Computed values

Compound & Space group & System & Theory & Remark & Huang Rhys factor (charge 0, from the geometry of charge -1) & Effective phonon energy (charge 0, along the 0/-1 configuration coordinate) [meV] & Huang Rhys factor (charge -1, from the geometry of charge 0) & Effective phonon energy (charge -1, along the 0/-1 configuration coordinate) [meV] & Emission width at 0 K (electron capture at charge 0) [eV] & Emission width at 0 K (hole capture at charge -1) [eV] \\
\hline
α-quartz SiO2 & P3221 & C on O's site next to interstitial Cu, net spin 1 μB at charge 0 and 0 μB at charge -1, in a metastable form at charge 0 & DD-r²SCAN & one vibration describes it poorly; such values missed their lab check & 48 & 26 & 42 & 25 & 0.51 & 0.51 \\